{"compound": "ZnBe3Se4", "space_group": "P-43m", "system": "(100) surface, ending in half a plane of Be over 2 Se", "method": "r2SCAN", "unoccupied surface-state depth (Ec − Ess) [eV]": 0.41, "mean of the two principal surface stresses (tension positive) [N/m]": -0.7}
{"compound": "Gd2HfO5", "space_group": "Cmcm", "system": "(001) surface, ending in Gd over O", "method": "r2SCAN", "unoccupied surface-state depth (Ec − Ess) [eV]": 1.18, "mean of the two principal surface stresses (tension positive) [N/m]": 1.1}
{"compound": "Bi13O20", "space_group": "I23", "system": "(110) facet, top layer a half-occupied layer of Bi, then 3 O", "method": "r2SCAN", "unoccupied surface-state depth (Ec − Ess) [eV]": 0.10, "mean of the two principal surface stresses (tension positive) [N/m]": -0.3}
{"compound": "MoSbOF9", "space_group": "P2_1/c", "system": "(10-1) facet, top layer O, then F, F (out of SbF2), Mo, 2 F, F, F, F, F, O, SbF (out of SbF2), F, SbF2 and Mo", "method": "r2SCAN+rVV10", "unoccupied surface-state depth (Ec − Ess) [eV]": 0.49, "mean of the two principal surface stresses (tension positive) [N/m]": 0.0}
{"compound": "BiInTe", "space_group": "Pnma", "system": "(101) facet, top layer Te, then InTe", "method": "r2SCAN+rVV10", "unoccupied surface-state depth (Ec − Ess) [eV]": 0.12, "mean of the two principal surface stresses (tension positive) [N/m]": 0.1}
{"compound": "ordered BeTe0.75Se0.25", "space_group": "P-4m2", "system": "(114) facet, top layer Be4Te3Se, then Be4Te3Se", "method": "r2SCAN", "unoccupied surface-state depth (Ec − Ess) [eV]": 0.27, "mean of the two principal surface stresses (tension positive) [N/m]": 0.5}
{"compound": "Cu2SiS3", "space_group": "Cmc2_1", "system": "(010) facet, top layer Cu2SiS3, then Cu2SiS3", "method": "r2SCAN", "unoccupied surface-state depth (Ec − Ess) [eV]": 0.20, "mean of the two principal surface stresses (tension positive) [N/m]": -0.1}
{"compound": "delafossite copper gallium oxide", "space_group": "R-3m", "system": "(11-20) facet, top layer CuGaO2, then CuGaO2", "method": "r2SCAN", "unoccupied surface-state depth (Ec − Ess) [eV]": 0.20, "mean of the two principal surface stresses (tension positive) [N/m]": 1.1}
{"compound": "copper selenate", "space_group": "P2_1/m", "system": "(10-1) facet, top layer a half-occupied layer of Cu, then O", "method": "r2SCAN", "unoccupied surface-state depth (Ec − Ess) [eV]": 0.14, "mean of the two principal surface stresses (tension positive) [N/m]": -0.4}
{"compound": "Sr5Ge2N6", "space_group": "C2/c", "system": "(11-1) surface, ending in Sr over N", "method": "r2SCAN", "unoccupied surface-state depth (Ec − Ess) [eV]": 0.62, "mean of the two principal surface stresses (tension positive) [N/m]": 0.7}
{"compound": "potassium amide", "space_group": "P2_1/m", "system": "(111) facet, top layer H, then N", "method": "r2SCAN+rVV10", "unoccupied surface-state depth (Ec − Ess) [eV]": 0.41, "mean of the two principal surface stresses (tension positive) [N/m]": 0.1}
{"compound": "Cs3InP2", "space_group": "P-1", "system": "(110) facet, top layer Cs, then Cs and 2 Cs", "method": "r2SCAN+rVV10", "unoccupied surface-state depth (Ec − Ess) [eV]": 0.40, "mean of the two principal surface stresses (tension positive) [N/m]": 0.4}